{"formula": "cubic AcSCl", "sg": "F-43m, No. 216", "case": "+0.5% biaxial strain parallel to (111)", "xc": "BEEF-vdW", "atomic volume [A^3/atom]": 30}
{"formula": "Cs2SeF2BrCl3", "sg": "Fmm2", "xc": "DFT-r2SCAN", "atomic volume [A^3/atom]": 30}
{"formula": "orthorhombic CaMgC₄", "sg": "Cmmm, No. 65", "xc": "DFT-r2SCAN", "atomic volume [A^3/atom]": 15}
{"formula": "orthorhombic CaAu₂GeS₄", "sg": "I222, No. 23", "xc": "DFT-HSE06", "atomic volume [A^3/atom]": 25}
{"formula": "tetragonal ScZnAg₂", "sg": "P4mm, No. 99", "xc": "DFT-HSE06", "atomic volume [A^3/atom]": 18}
{"formula": "tetragonal NbMoPt₆Zn₄", "sg": "I4/mmm, No. 139", "xc": "DFT (LDA)", "atomic volume [A^3/atom]": 14}
{"formula": "orthorhombic La₂NiPdMn₂Ge₄", "sg": "C222, No. 21", "xc": "MACE-MPA-0 (machine-learned potential)", "atomic volume [A^3/atom]": 19}
{"formula": "cubic Ba₆HfO₈", "sg": "Fm-3m, No. 225", "case": "under 4 GPa pressure", "xc": "DFT-r2SCAN", "atomic volume [A^3/atom]": 20}
{"formula": "rhombohedral Cs₂RbMg₃H₉", "sg": "R-3m, No. 166", "case": "uniaxial strain ε = -2% along [11-20]", "xc": "DFT-PBEsol", "atomic volume [A^3/atom]": 15}
{"formula": "monoclinic In₃Ga₂P₄Sb", "sg": "Cm, No. 8", "xc": "r2SCANh", "atomic volume [A^3/atom]": 25}
{"formula": "tetragonal Cu₂CrS₄", "sg": "I-42m, No. 121", "xc": "DFT (LDA)", "atomic volume [A^3/atom]": 18}
{"formula": "CdZn4S3Te2", "sg": "R3m", "xc": "DFT-r2SCAN", "atomic volume [A^3/atom]": 24}